* potassium hexahydroxoplumbate(IV) (K₂Pb(OH)₆) in R3̄, (112̄0) slab, terminated by a half-occupied layer of H over O, a half-occupied layer of H and O, from the bulk band edges: r2SCAN ionization potential 6.77 eV
* D0a TiCu₃, (0 1 0) slab, terminated by a half-occupied layer of Cu over TiCu: r2SCAN work function 4.55 eV
* ZnS in P3m1, neutral S vacancy, site 1a at 0 0 0.34, S-rich: r2SCAN unrelaxed formation energy 4.60 eV, change of net moment 0.0 μB
* Sc₀.₅Mg₀.₅Ni₂Sn in Fm3̄m, randomly substituted solid solution: r2SCAN mixing energy 7.2 meV/atom, interaction parameter 0.115 eV per shared site, density 7.67 g/cm³, volume above Vegard's law 0.3 %
* Ba₈Al₁₀O₅(BO₃)₁₂ in P1̄, Be replacing B, on the 2i (0.32, 0.15, 0.09) site: r²SCAN with HSE06 band edges (remark: further charges may be stable) unpaired electrons (charge 0) 1, unpaired electrons (charge -1) 0.00
* Ta₁₄AuS₂ in R3̄, (101̄1) slab, terminated by Ta over Au: r2SCAN work function 4.09 eV
* ordered Cd₀.₇₅Zn₀.₂₅S in P4̄3m, Li replacing Cd, in the growth environment that most promotes this defect: r²SCAN with HSE06 band edges formation energy with Fermi level at valence band top (charge +1) 0.96 eV, formation energy with Fermi level at valence band top (charge 0) 1.19 eV, formation energy with Fermi level at valence band top (charge -1) 1.50 eV
* bixbyite yttrium oxide, diffusion of the Fe_Y-V_Y complex, 3- charge state, unpaired electrons: 5: r2SCAN migration barrier (in all three dimensions) 2.26 eV, top of the highest hop in which the guest moves 2.05 eV
* LaTi₂Al₂₀ in Fd3̄m, neutral Al-site vacancy, Wyckoff 16c, x = 0, y = 0, z = 0, aluminum-rich: r2SCAN formation energy 0.69 eV
* Sr5Ge2N6 in C2/c, (11-1) surface, ending in Sr over N: r2SCAN outer atoms move out from slab middle (Sr) 0.03 Å
* ruthenium (Ru), (101̄1) slab, terminated by Ru over Ru: r2SCAN outer atoms move out from slab middle (Ru) -0.10 Å
* Ta₂Au in P4₂/mnm, (1 1 0) slab, terminated by TaAu (out of TaAu₂) over Ta₂Au₂ and, on the other side, terminated by Au (out of TaAu₂) over Ta₆Au₂: r2SCAN mean surface energy 2.38 J/m², mean tensile surface stress averaged over directions 2.1 N/m
* La₂Rh₃Sn₅ in Ibam, (1 1 0) slab, terminated by La over Rh: r2SCAN work function 3.41 eV
* AgCuZnSiTe4 in I-4, (001) surface, ending in Cu (out of AgCu) over 2 Te, from the bulk band edges: r²SCAN+rVV10 ionization potential 4.59 eV
* CoNi₇Si₈ in P1̄, (0 1 0) slab, terminated by Ni over Si, Si, Ni, Ni, Si and Ni: r2SCAN tensile surface stress averaged over directions 2.2 N/m
* Sr₂BiV₃O₁₁ in P1̄, La replacing Sr, Wyckoff position 2i (0.15, 0.25, 0.48), at the chemical potential limit that most favours the defect: r²SCAN with HSE06 band edges (remark: further charges may be stable) formation energy with Fermi level at valence band top (charge +1) -2.54 eV, formation energy with Fermi level at valence band top (charge 0) 0.42 eV
* MnNb₃Se₆ in P6₃22, neutral Mn-site vacancy, manganese chemical potential at its upper limit: r2SCAN formation energy 1.34 eV
* MgCd₂S₃ in Imm2, Cd-on-Mg antisite defect: DD-RSH-CAM (remark: further charges may be stable) transition level above valence band (+2/0) 0.38 eV, transition level below conduction band (+2/0) 3.12 eV
* rhodochrosite (MnCO3) in R-3c, (10-11) surface, ending in half a plane of MnO2 over CO: r²SCAN+U surface energy 0.76 J/m2
* CaGaO(BO₃) in Ccc2, Si replacing B: r²SCAN with HSE06 band edges zero phonon line (hole capture at charge 0) 4.72 eV, relaxation energy (hole capture at charge 0) 2.18 eV, mean phonon energy (hole capture at charge 0) 59 meV, lower bound on the Huang Rhys factor (hole capture at charge 0) 37.2, classical barrier to nonradiative capture (hole capture at charge 0) 0.74 eV, emission peak if radiative (hole capture at charge 0) 2.54 eV
* NaRhZrO₄ in Imma, Zr-on-Rh antisite defect: HSE06 transition level above valence band (+1/0) 1.90 eV, transition level below conduction band (+1/0) 1.18 eV, transition level above valence band (0/-1) 2.45 eV, transition level below conduction band (0/-1) 0.63 eV
* Ga₂SnSe₄ in Cccm, (0 0 1) slab, terminated by a half-occupied layer of Sn over Se, from the bulk band edges: HSE06 electron affinity 3.43 eV
* KBi₄F₁₃ in I4̄, H in an interstitial position: HSE06 transition level above valence band (+1/-1) 4.75 eV, transition level below conduction band (+1/-1) 1.85 eV
* bytízite (Cu₃SbSe₃), Cu-site vacancy, 4c site (0.21, 0.25, 0.05): r²SCAN with HSE06 band edges transition level above valence band (0/-1) 0.03 eV, transition level below conduction band (0/-1) 1.29 eV